First-principles data

compound  space group  case  theory  remark  result
BiSbAsPO10  P1  -  MACE-MPA-0 (machine-learned potential)  -  volume 14.2 Å³ per atom
SnSiO4  Cmmm  -  PBEsol+D3  doubtful: it includes the strain energy of another functional's geometry  energy of formation -2.19 eV per atom
δ′-NbN  P63/mmc  -  PW91  -  density of states within about 0.4 eV of the Fermi level 0.213 states/eV per atom
IrSi2  Fm-3m  (111) facet, d_slab = 16.4 Å  PBEsol  -  surface energy 1.22 J/m²
Al3CuPt  P3m1  (11-20) facet, d_slab = 4.2 Å  LDA  doubtful: it includes the strain energy of another functional's geometry  surface energy 1.64 J/m²
CdHgSeTe  Pmm2  neutral Cu interstitial, calculated in a cell of 32 atoms  PBE  -  largest shift of a host atom 0.234 Å
Al4P2NAs  Pm  -  PBEsol  -  energy of formation -0.54 eV per atom
AgCuIn4  I422  -  r2SCAN+SOC  -  density of states within about 0.4 eV of the Fermi level 0.356 states/eV per atom
Ga4PAs3  R3m  -  PBE  -  energy of formation -0.36 eV per atom
stannite-type SnCdCu2Se4  -  neutral Cd on the Sn site, 32-atom supercell, referenced to the pure elements  PET-OMat-S (machine-learned potential)  -  defect formation energy 0.31 eV
Zn2SSe  R3m  (11-20) facet, d_slab = 4.0 Å  PBE  -  ionization potential 5.98 eV
AgPdMg2  P4/mmm  substitutional Pb on the Ag site, 1 of 8 replaced  PBE  -  lattice constant a 3.240 Å; lattice constant c 6.777 Å; mean distance from the doped site to its 14 nearest neighbours 3.137 Å; change in volume per atom 2.181 %